Computed values

When a Sr vacancy (V_Sr) in antiferrodistortive SrTiO3 (charge -1, spin 1/2, about C1 symmetry, nucleus: Sr with 12 O at 2.62 to 2.87 Å, 2.72 Å from the atom with the most spin) is calculated with DD-PBE0 on HSE06 geometries (remark: this charge is never the stable one; some of the distortion may be the host's own; the isotropic part lacks core polarization), the a_iso(⁸⁷Sr) is 1.73 MHz and the b(⁸⁷Sr) (hyperfine convention A∥ = a + 2b) is -0.01 MHz.